First-principles data

crystal	method	remark	Φm,eff [eV]
crystalline HfNbC₂ on a-HfO₂, with 2 interfacial O atoms per nm²	r2SCAN	a learned potential made the glass; this method failed its lab check	5.103
Ni₃In on a-HfO₂	r2SCAN	a learned potential made the glass; this method failed a lab check: effective work function on HfO₂	4.161
Fe₃Mo on a-ZrO₂	r2SCAN	a learned potential made the glass; this method failed a lab check: effective work function on HfO₂	4.221
AlSb on amorphous Al2O3	r2SCAN	a learned potential made the glass; this method failed a lab check: effective work function on HfO₂	3.573